Crystal  Case  Method  Remark  Result
quartz-type germania  ($\mathrm{Al_{Ge}}$ + $\mathrm{F_{O}}$) complex, charge -1, spin 1/2, about C1 symmetry, nucleus: F with 1 Al at 1.73 Å, part of the defect, 2.29 Å from the atom with the most spin  DD-PBE0 on HSE06 geometries  this charge is never the stable one  ¹⁹F isotropic hyperfine interaction A$_{iso}$ 848 MHz; ¹⁹F dipolar hyperfine coupling T (A∥ = A$_{iso}$ + 2T) 178 MHz; atomic spin population (Voronoi partitioning) 0.120 electrons
c-indium(III) oxide  ($\mathrm{Mg_{In}}$ + $\mathrm{F_{i}}$) complex, charge -1, spin 1/2, on the In site with 6 O at a mean 2.18 Å, about C1 symmetry, nucleus: F with 2 In at 2.13 to 2.16 Å and 1 O at 2.33 Å, part of the defect, 2.33 Å from the atom with the most spin  DD-PBE0 on HSE06 geometries  a lower, rearranged state exists  ¹⁹F isotropic hyperfine interaction A$_{iso}$ 107 MHz; ¹⁹F dipolar hyperfine coupling T (A∥ = A$_{iso}$ + 2T) 104 MHz; atomic spin population (Voronoi partitioning) 0.050 electrons
wurtzite gallium nitride  ($\mathrm{Ge_{Ga}}$ + $\mathrm{F_{i}}$) complex, charge +1, spin 1/2, about C1 symmetry, nucleus: F with 1 Ga at 1.87 Å, part of the defect, 2.15 Å from the atom with the most spin  PBEsol on HSE06 geometries  this charge is never the stable one; in a test radical the isotropic part was over 25% off the all-electron value  ¹⁹F isotropic hyperfine interaction A$_{iso}$ 262 MHz; ¹⁹F dipolar hyperfine coupling T (A∥ = A$_{iso}$ + 2T) 150 MHz
rock-salt magnesium oxide  ($\mathrm{F_{O}}$ + $\mathrm{N_{O}}$) complex, charge +1, spin 1/2, about C2 symmetry, nucleus: F with 6 Mg at 2.17 to 2.25 Å, part of the defect, 2.98 Å from the atom with the most spin  DD-PBE0 on HSE06 geometries  -  ¹⁹F isotropic hyperfine interaction A$_{iso}$ -13.5 MHz; ¹⁹F dipolar hyperfine coupling T (A∥ = A$_{iso}$ + 2T) 0.96 MHz; atomic spin population (Voronoi partitioning) -0.002 electrons